Simulation summary

* monoclinic WSeTe (C2/m), nanosheet, 2 layers: HSE06+D3(BJ) WF 4.67 eV
* (110) tetragonal VNi$_2$Zn surface (P4/mmm), 3.6 Å film: r2SCAN+rVV10 WF 4.52 eV
* (11$\bar{2}$0) hexagonal YAgAl surface (P$\bar{6}$m2), 4.6 Å film: r2SCAN (remark: doubtful: the cells may differ in a second way, such as a distortion that only some of them made, so their differences needn't come from the stated change) WF 3.72 eV
* (100) tetragonal CaRh$_2$GeP surface (I4mm), 10.1 Å film: MS0 WF 3.98 eV
* ScRuIn, thin (10$\bar{1}$0)-oriented layer, about 11 Å thick (on the ordered crystal's own axes): optB88-vdW WF 4.46 eV
* (11$\bar{2}$0) rhombohedral In$_4$PAs$_3$ surface (R$\bar{3}$m), 9.9 Å film: PBEsol WF 4.61 eV
* MgV5Ru6, (001) film, about 13 Å thick ({110} on the underlying cubic axes), with Fe for the outermost Ru: PBEsol (remark: doubtful) WF 4.73 eV
* (11$\bar{2}$0) hexagonal Hf$_4$GeC$_2$P surface (P$\bar{6}$m2), 6.6 Å film: HSE06 WF 3.36 eV
* LaNi$_2$Zn$_5$, thin (010)-oriented layer, about 7 Å thick (on the ordered crystal's own axes), with Mg for the outermost Zn: r2SCAN WF 3.20 eV
* Au5Cu, (100) film, about 10 Å thick, with Pd for the outermost Au: HSE06 WF 4.92 eV
* (11$\bar{2}$0) trigonal Pd$_2$Ni$_2$AgIn$_5$ surface (P3m1), 8.8 Å film: PBEsol WF 4.52 eV
* (11$\bar{2}$0) hexagonal Ti$_2$PBi surface (P6$_3$/mmc), 9.1 Å film: PBEsol WF 4.17 eV
* (100) tetragonal Pt$_4$Pd$_4$Zn surface (I4/mmm), 8.2 Å film: PBEsol WF 5.09 eV
* YbPdBi (F-43m), (110) surface, 11.7 Å film: v2-sregTM WF 3.88 eV
* (110) cubic PdAuIn$_2$ surface (Fm$\bar{3}$m), 11.7 Å film: r2SCAN WF 4.40 eV
* (111) cubic Sc$_6$Sn$_2$N surface (Fm$\bar{3}$m), 10.3 Å film: r2SCAN WF 3.82 eV
* (11$\bar{2}$0) hexagonal HfAuIn surface (P$\bar{6}$m2), 4.7 Å film: PBEsol WF 4.51 eV
* (110) tetragonal Mg$_2$Au$_3$Bi surface (P4/mmm), 9.4 Å film: r2SCAN WF 4.12 eV
* (100) tetragonal Mo$_4$Cr$_3$ surface (I4/mmm), 6.0 Å film: PBEsol WF 4.11 eV
* (11$\bar{2}$0) hexagonal HfTiN$_2$ surface (P6$_3$/mmc), 7.7 Å film: r2SCAN WF 3.48 eV
* (11$\bar{2}$0) rhombohedral SrCaPtAl surface (R3m), 8.6 Å film: r2SCAN WF 3.17 eV
* Au3Bi5Sb (P31m), (10-10) surface, 11.7 Å film: HSE06 WF 4.08 eV
* (100) tetragonal CaMgPt$_2$Al surface (I$\bar{4}$m2), 12.3 Å film: v2-sregTM WF 3.72 eV
* TiTa$_2$W$_8$, thin (001)-oriented layer, about 14 Å thick (on the ordered crystal's own axes), with Mo for the outermost W: HSEsol WF 3.85 eV
* (100) tetragonal CaRh$_2$Si$_2$ surface (I4/mmm), 6.1 Å film: r2SCAN WF 4.26 eV
* monoclinic PdNb$_2$S$_4$Se$_2$ (C2/m), nanosheet, 2 layers: vdW-DF3-opt2 WF 5.57 eV
* (010) orthorhombic BaIr$_2$Sn$_2$ surface (Fddd), 5.8 Å film: HSE06 WF 3.78 eV
* (110) cubic NbWMo$_2$ surface (F$\bar{4}$3m), 9.0 Å film: HSE06 (remark: doubtful) WF 4.62 eV
* BaSrCu2Si2 (P-3m1), (11-20) surface, 8.2 Å film: r2SCAN WF 3.12 eV
* (100) tetragonal La$_2$Au$_2$Ga surface (P4/mbm), 15.7 Å film: r2SCAN+SOC WF 3.05 eV
* RhPt2B (Pmmn), (100) surface, 5.6 Å film: SG4 (remark: doubtful: the cells may differ in a second way, such as a distortion that only some of them made, so their differences needn't come from the stated change) WF 5.19 eV
* (100) tetragonal Co$_2$NiB surface (I$\bar{4}$), 8.4 Å film: r2SCAN WF 4.51 eV